Simulation summary

[LDA on r²SCAN+rVV10 geometries] a free-standing (110) film of 6 cation layers cut from tetragonal (P42/nmc) HfO2, indexed on a 3.6 × 3.6 × 5.2 Å cell, with 1 H2O taken up on each face per 26 Å² cell (remark: the same calculation in r2SCAN+rVV10 missed its lab check; it may have no barrier to the lower form; the bare film was held to its symmetry; only metastable): [E(slab + n H₂O) − E(bare slab) − n E(H₂O)]/n = -2.506 eV
[r²SCAN] niobium (space group Im3̄m), vacancy-trapped hydrogen (remark: not checked against measurements): log₁₀ cv for 50% H trapping at 100 °C (cv in vacancies per host atom) = -5.6, log₁₀ cv for 50% H trapping at 400 °C (cv in vacancies per host atom) = -3.3, log₁₀ cv for 50% H trapping at 800 °C (cv in vacancies per host atom) = -2.3
[LAK on r²SCAN geometries] In-doped SiGe (F-43m, 6.25% of Si sites substituted, 1.5×10²¹ cm⁻³), ordered alloy, periodic array of neutral dopants, at the undoped r2SCAN lattice, no spin-orbit coupling (remark: not checked against measurements): VBM shift upon doping, with host-core alignment = 0.302 eV, spectral weight retained by the valence band edge = 84 %, proportion of the VBM wavefunction residing on In = 8.6 %, host-core-aligned shift of the conduction band minimum (CBM) with doping = 0.103 eV, Bloch character retained by the conduction band edge = 96 %, In character of the CBM = 2.6 %
[r²SCAN] amorphous Ga-Zn-O with Ga:Zn = 1:5, O atom (neighbours Zn at 1.82 Å (which has 3 O), Zn at 1.94 Å (4 O), Zn at 1.94 Å (4 O); 3.07 Å from the defect) at an O vacancy holding one H (charge 0; as H on metal; the missing O was bonded to 1 Ga and 3 Zn; nearest metals Ga at 1.7 Å, Zn at 2.1 Å, Zn at 2.1 Å, Zn at 2.5 Å and Ga at 3.2 Å) (remark: a learned potential made the glass; this form is never the stable one in HSE06): s-channel spin population in the atom's projector augmented-wave sphere = 0.004 electrons, l = 1 projected spin population in the atom's PAW augmentation sphere = 0.050 electrons
[r²SCAN+rVV10 on rescaled r²SCAN geometries] ruthenium dioxide (space group P4₂/mnm), point defect Hᵢ, under 1 bar of H2, if no compound forms (remark: not checked against measurements; run without spin, though r2SCAN would give the crystal moments): log10 of the equilibrium concentration of dissolved H in atoms per host atom at 400 °C = -2.4, log10 of the equilibrium concentration of dissolved H in atoms per host atom at 800 °C = -2.8
[rev-vdW-DF2] TiO₂(101) (anatase, clean surface), ordered monolayer of the carboxylic acid C11H5F17O2 (R-COOH → RCOO* + H*, R = 1H,1H,2H,2H-perfluorodecyl, H* on a surface anion), 3.45 molecules per nm², 2 per cell (remark: this kind of calculation missed its lab check; such tilts were far too large): mean polar angle of the tail axes w.r.t. the surface normal = 28.5 °
[r²SCAN with spin–orbit coupling] Ir₃Y₂Si₅ (space group Ibam), r2SCAN structure, axes c < a < b: ballistic conductance per unit area across the (111) plane = 0.210 ×10¹⁵ S/m²
[transition-state theory on r²SCAN+rVV10] (3 NH₂ + 1 NH₃) per 4 top Al atoms on AlN(0001), reaction NH2* + Hacac → acac* + NH3 (Hacac = acetylacetone (enol)), 1.00 nm² cell, gas at 10 Pa (remark: this method missed its lab check on sticking probabilities; an upper limit; from a constrained structure, not a true saddle; the polar slab has an unscreened field; with estimated vibrations): lg(r_net / s⁻¹) per site, competing pathways excluded, T = 150 °C = -39.4, lg(r_net / s⁻¹) per site, competing pathways excluded, T = 250 °C = -31.8, lg(r_net / s⁻¹) per site, competing pathways excluded, T = 350 °C = -26.7, lg(r_net / s⁻¹) per site, competing pathways excluded, T = 450 °C = -22.9